Compound  Case  Method  Remark  ²⁵Mg A-tensor eigenvalue closest to zero [MHz]  Magnesium-25 hyperfine interaction along the principal axis of second-strongest coupling [MHz]  Largest-magnitude principal value of the ²⁵Mg hyperfine tensor [MHz]
theta-aluminium oxide  Hf–Mg defect pair (Hf_Al–Mg_Al), charge -1, spin 1/2, on the Al site with 6 O at a mean 1.93 Å and the Al site with 6 O at a mean 1.93 Å, about C1 symmetry, nucleus: Mg with 6 O at 1.97 to 2.19 Å, part of the defect, 3.15 Å from the atom with the most spin  HSE06  the isotropic part lacks core polarization  -0.07  0.16  0.17